{"compound": "Pt", "space_group": "Fm-3m", "system": "neutral Pt vacancy, 27-atom cell, from the pure elements", "method": "r²SCAN", "E_form [eV]": 0.6, "experimental value": "Pt (Fm-3m): vacancy formation energy = 1.3 eV (approximate value)"}